Computed values

hydroxylated monoclinic ZrO2(-111), with 4.5 bridging OH per nm², I atom (bonded to Hf, and to Zr of the surface; accepting an H bond from O; one of 2 alike) of intact adsorbed HfI4, coverage 0.75 per nm²
functional: r²SCAN on r²SCAN+rVV10 geometries
remark: a bond of the surface opens
I Bader charge (ground state): -0.56 e
QTAIM charge of I in the presence of the core hole, including the hole's charge: 0.07 e
Bader electrons gained by the adsorbate upon core-hole creation (overestimates the charge transfer): 0.19
initial-state ΔBE(I 3d5/2) range across like atoms (max − min): 0.09 eV

AlRu (No. 221), V_Ru–I complex, I coordinated by 7 Ru and 7 Al, one Al displaced from its lattice site onto the Ru sublattice
functional: r²SCAN
partial charge on iodine from Bader analysis: -0.05 e
I Bader volume: 17.0 Å^3

hydroxylated α-Al2O3(0001), with 15.3 bridging OH per nm², I atom (bonded to Al; accepting 2 H bonds from O; one of 3 alike) of intact adsorbed AlI3, coverage 0.73 per nm²
functional: r²SCAN on r²SCAN+rVV10 geometries
I Bader charge (ground state): -0.72 e
QTAIM charge of I in the presence of the core hole, including the hole's charge: 0.03 e
Bader electrons gained by the adsorbate upon core-hole creation (overestimates the charge transfer): 0.16
initial-state ΔBE(I 3d5/2) range across like atoms (max − min): 0.09 eV